reaction SiH2I2* → SiH2I* + I* on Si-terminated tetragonal MoSi2(112) precovered with 3.6 (Cp) per nm², surface cell area 1.65 nm² by rev-vdW-DF2 (remark: the layer rearranges into a higher form than its reference, and a lower one may exist; the search may have missed a lower arrangement of the layer) => r(I···Si) of the scissile bond in the transition structure 2.68 Å, magnitude of the TS imaginary frequency with the slab atoms held fixed 184 cm⁻¹, net Bader charge on the adsorbate in the activated complex -0.03 e, ZPVE correction to the forward barrier height -0.03 eV